DFT-LDA gives Ni3ISn2N (#160) a calculated band gap Eg of 0.00 eV.
PBE0 predicts that InAl4Sb5 (#160) (under 1 GPa) has a calculated band gap Eg of 2.17 eV.
DFT (PBEsol) predicts that Mg2Zn3S5 (#160) has a calculated band gap Eg of 2.29 eV.
optB88-vdW predicts that PtMoSe4 (#164) has a calculated band gap Eg of 0.00 eV.